low-density amorphous InGaZnO₄ (4.75 g/cm³), O atom (bonded to 1 In and 2 Ga at 1.84 to 2.14 Å), non-defective cell, melt-quench realization 5 / HSE06 on r²SCAN geometries (remark: such values missed their lab check; a learned potential made the glass) / quadrupole coupling C_Q of ¹⁷O 2.97 MHz
a-In-Ga-O (cation ratio In:Ga = 2:1), O atom (bonded to 1 In and 2 Ga; 3.52 Å from the defect) at interstitial H (charge +1; as a hydroxyl; nearest metals Ga at 2.5 Å, Ga at 2.6 Å, Ga at 2.6 Å, In at 2.8 Å and In at 2.9 Å) / r2SCAN meta-GGA (remark: such values missed their lab check; a learned potential made the glass; the sign means little, as η is near 1) / quadrupole coupling C_Q of ¹⁷O 4.50 MHz / field-gradient asymmetry η 0.92